With HSE06-D3(BJ)//r2SCAN+rVV10, we obtain for the reaction [C2H3O2]* + Ti(NMe2)4 → NMe2* + [C2H3O2]Ti(NMe2)3 (Ti(NMe2)4 = tetrakis(dimethylamido)titanium) at a full inhibitor layer of acetic acid (bound by AcOH + OH* → C2H3O2* + H2O; 3.4 per nm²) on amorphous SiO2 surface with an OH density of 4.1 nm⁻² (1.45 nm² supercell) (remark: not checked against measurements; one patch of a glass that a learned potential made; the slab has a lower form) a reaction energy (from the separated reactants to the adsorbed products) of -0.06 eV.